First-principles data

r2SCAN ΔSCF on r2SCAN+rVV10 geometries predicts that a surface Zn atom (bonded to 3 O, and to O of the adsorbate; 1.6 Å below the adsorbate-free surface's top heavy atom) beside intact adsorbed acetic acid on bare a-InGaZnO4 (at a coverage of 0.86/nm²) (remark: its lab check passed, but had no case like this; one small patch, and a learned potential made the glass; its calibration, in a metal, may not carry over; at best metastable, as a reacted form is lower) has a core-level Zn 2p3/2 binding energy (from the vacuum level of the adsorbate-free surface, calibrated to one measured line) of 1027.41 eV.